Q: What does DFT-LDA give for a 2D sheet of monoclinic HfIn2Se3 [P2_1/m] (2L) (remark: doubtful: the gap is so narrow that the bands may be inverted)?
A: The conduction-band effective mass is 0.46 m0.

Task: estimate the r2SCAN+rVV10 result for the (010) face of monoclinic CdAuKS2 [P2/c] (t_film = 10.7 Å).
Answer: conduction band minimum below the vacuum level 2.68 eV

Task: estimate the DFT (PBEsol) result for the (001) face of orthorhombic Ba5Sb4 [Cmce] (t_film = 18.0 Å).
Answer: γ_surf 0.42 J m-2

Task: estimate the PBEsol+DMFT result for a C-for-P substitution in hexagonal WPdP2 [P6_3/mmc] (site fraction 1/16).
Answer: max. long-lived d moment (PM state) 0.000 μ_B and max. instantaneous d moment 0.822 μ_B